Interstitial Hf (Hf_i) in HfSi2 (hafnium disilicide) (Cmcm, orthorhombic) was studied in RPBE + dilute-defect thermodynamics (remark: not checked against measurements), where its effective energy of formation of the defect at low temperature, stoichiometric crystal equals 5.99 eV. An Al-on-Zr antisite (Al_Zr) in Zr4Al3 (P6/mmm, hexagonal) (Zr site, Wyckoff 2e) was studied in PBEsol + dilute-defect thermodynamics (remark: not checked against measurements), where its effective energy of formation of the defect at low temperature, stoichiometric crystal equals 1.49 eV.